Simulation summary

Task: estimate the LAK on r2SCAN geometries result for an O atom (bonded to 3 In and 1 Ga; to 2 In and 2 Ga without the defect; 3.52 Å from the defect) at an O vacancy holding one H (charge -1; as H on metal; the missing O was bonded to 2 In and 2 Ga; nearest metals Ga at 1.8 Å, In at 2.3 Å, In at 2.6 Å, Ga at 3.4 Å and Ga at 3.5 Å) in amorphous indium-gallium oxide (3:1 In:Ga) (remark: such values missed their lab check; a learned potential made the glass; the structure isn't a minimum in HSE06; it may ionize in a larger cell; metals trap two of the electrons, and in HSE06 such forms are almost never as stable as charge +1; includes a lasting rearrangement of the glass).
Answer: ¹⁷O quadrupolar coupling constant C_Q -3.32 MHz